compound  case  theory  remark  ¹⁷O quadrupole coupling C_Q (eQV_zz/h) [MHz]  η_Q
InGaZnO4 (amorphous, quench rate = 3 K/ps)  O atom (neighbours Zn at 1.99 Å (which has 4 O), Zn at 2.04 Å (4 O), Zn at 2.08 Å (5 O), In at 2.20 Å (6 O); 2.51 Å from the defect) at interstitial H (charge -1; as H on metal; nearest metals Zn at 1.6 Å, Zn at 1.9 Å, In at 2.5 Å, Zn at 2.7 Å and In at 2.8 Å)  r2SCAN meta-GGA  such values missed their lab check; a learned potential made the glass; usually not the lowest form at this charge; includes a lasting rearrangement of the glass  2.45  0.78